Formula	Symmetry	System	Functional	Remark	Result
ordered Hf0.5Zr0.5O2	Pc	oxygen interstitial (O_{i}), net spin 1 μB at charge +1 and 0 μB at charge 0	DD-r2SCAN	one charge is never the lowest (negative U); the carrier changes its orbital on the way; the host also self-traps holes; from an extrapolated curve; such barriers missed their lab check, and real ones can be far lower	ΔE_b for hole capture, q = 0 (classical, from potential energy curves along the configuration coordinate) 0.00 eV
diamond cubic Si	Fd-3m	Ge on Si's site next to interstitial F, net spin 1 μB at charge 0 and 0 μB at charge -1, in a metastable form at charge -1	DD-r2SCAN	one charge is never the lowest (negative U); it has rearranged away from the named sites; the pair isn't bound at some charges; one charge would lose its carrier to a band; from an extrapolated curve; such barriers missed their lab check, and real ones can be far lower	ΔE_b for hole capture, q = -1 (classical, from potential energy curves along the configuration coordinate) 1.70 eV
InGaZnO4	P2/m	magnesium–fluorine complex (Mg_{Zn}–F_{i}), with its cations ordered, net spin 1 μB at charge 0 and 0 μB at charge -1	r2SCAN meta-GGA	the same atoms are lower as another defect; such barriers missed their lab check, and real ones can be far lower	E_b,n (classical, CC diagram, q = 0 before capture) 0.72 eV
4H-SiC	P63mc	C on Si's site next to a vacancy of Si, on the hexagonal site of Si and the quasi-cubic site of Si, net spin 2 μB at charge 0 and 3 μB at charge -1, in a metastable form at charge 0	r2SCAN meta-GGA	may be a broken-symmetry spin state; the spin is unsure; such barriers missed their lab check, and real ones can be far lower	ΔE_b for hole capture, q = -1 (classical, from potential energy curves along the configuration coordinate) 0.58 eV; Marcus barrier for valence-band hole capture by the -1 charge state 0.55 eV
wurtzite AlN	-	phosphorus dopant on a nitrogen site (P_{N}), net spin 0 μB at charge +2 and 1 μB at charge +1, in a metastable form at charge +2	HISS	a lower electronic state was found; one vibration describes it poorly; such barriers missed their lab check, and real ones can be far lower	ΔE_b for hole capture, q = +1 (classical, from potential energy curves along the configuration coordinate) 0.18 eV
monoclinic HfO2	P21/c	Ca on Hf's site next to interstitial H, net spin 1 μB at charge -2 and 0 μB at charge -3, in a metastable form at charge -2	HSE06 hybrid DFT	one charge is never the lowest (negative U); the pair isn't bound at some charges; the host also self-traps holes; from an extrapolated curve; such barriers missed their lab check, and real ones can be far lower	ΔE_b for hole capture, q = -3 (classical, from potential energy curves along the configuration coordinate) 0.56 eV
A-type La2O3	-	germanium dopant on a lanthanum site (Ge_{La}), net spin 1 μB at charge 0 and 0 μB at charge -1, in a metastable form at charge -1	r2SCAN meta-GGA	one charge is never the lowest (negative U); the host also self-traps holes; such barriers missed their lab check, and real ones can be far lower	ΔE_b for hole capture, q = -1 (classical, from potential energy curves along the configuration coordinate) 0.15 eV; Marcus barrier for valence-band hole capture by the -1 charge state 0.06 eV
rutile TiO2	-	zinc dopant on a titanium site (Zn_{Ti}), net spin 0 μB at charge 0 and 1 μB at charge -1, in a metastable form at charge -1	HISS	one charge is never the lowest (negative U); the carrier changes its orbital on the way; depends on the cell's size; from an extrapolated curve; such barriers missed their lab check, and real ones can be far lower	E_b,n (classical, CC diagram, q = 0 before capture) 0.01 eV
α-quartz SiO2	P3221	Tc on Si's site, net spin 3 μB at charge 0 and 4 μB at charge -1	r2SCAN meta-GGA	from an extrapolated curve; such barriers missed their lab check, and real ones can be far lower	ΔE_b for hole capture, q = -1 (classical, from potential energy curves along the configuration coordinate) 1.52 eV
wurtzite GaN	P63mc	cadmium–zinc complex (Cd_{Ga}–Zn_{Ga}), net spin 2 μB at charge 0 and 1 μB at charge -1	HISS	from an extrapolated curve; such barriers missed their lab check, and real ones can be far lower	ΔE_b for hole capture, q = -1 (classical, from potential energy curves along the configuration coordinate) 0.01 eV
sinoite (Si2N2O)	-	phosphorus dopant on a silicon site (P_{Si}), net spin 1 μB at charge 0 and 0 μB at charge -1	HSE06 hybrid DFT	one charge is never the lowest (negative U); it has rearranged away from the named sites; one vibration describes it poorly; such barriers missed their lab check, and real ones can be far lower	E_b,n (classical, CC diagram, q = 0 before capture) 0.07 eV; Marcus barrier for conduction-band electron capture by the 0 charge state 0.00 eV
bixbyite In2O3	Ia-3	nitrogen–hydrogen complex (N_{O}–H_{i}), net spin 1 μB at charge +1 and 0 μB at charge 0, in a metastable form at charge 0	DD-r2SCAN	one charge is never the lowest (negative U); such barriers missed their lab check, and real ones can be far lower	E_b,n (classical, CC diagram, q = +1 before capture) 0.01 eV; Marcus barrier for conduction-band electron capture by the +1 charge state 0.01 eV